Calculated properties

orthorhombic AlInN<sub>2</sub> (space group Pmc2<sub>1</sub>)
functional: r2SCAN meta-GGA
remark: without LO-TO splitting
top zone-centre optical mode: 728 cm^-1

cubic Ba<sub>2</sub>ScAuO<sub>6</sub> (space group Fm-3m)
functional: vdW-DF3-opt1
min. optical phonon freq. at Γ (imag. as negative): 108.0 cm^-1

hexagonal SrPdZn (space group P-6m2)
functional: HSE06 hybrid DFT
remark: without LO-TO splitting
top zone-centre optical mode: 178 cm^-1

V3Pd4 (space group P6/mmm)
functional: OFR2
average volume per atom: 14 Å³ per atom

Bi3O4I (space group P4/mmm)
functional: HSE06 hybrid DFT
computed band gap: 2.1 eV

rhombohedral Ga<sub>4</sub>AlN<sub>2</sub>As<sub>3</sub> (space group R3m), +1% biaxial strain in the (0001) plane, other dimensions held
functional: r2SCAN meta-GGA
computed band gap: 0.0 eV

SrCaN4 (space group C2)
functional: HSE03
average volume per atom: 14 Å³ per atom

tetragonal CuNbAl<sub>2</sub> (space group P4/mmm)
functional: r2SCAN+rVV10
average volume per atom: 15 Å³ per atom